Within HSE06, BaCa(O2)2 (space group C2/m) is found to have a computed minimum vertical gap between the valence and conduction bands of 4.13 eV and a computed E_gap with SO coupling of 4.12 eV.
CuKSi4O9 (space group C2/m, no. 12) was studied in HSE06, where its computed minimum vertical gap between the valence and conduction bands equals 4.42 eV.
Within HSE06, MgAlBO4 (space group P21/m) is found to have a computed minimum vertical gap between the valence and conduction bands of 7.17 eV.
Within HSE06, the potassium magnesium arsenide KMgAs (space group P4/nmm, no. 129) is found to have a computed minimum vertical gap between the valence and conduction bands of 2.06 eV.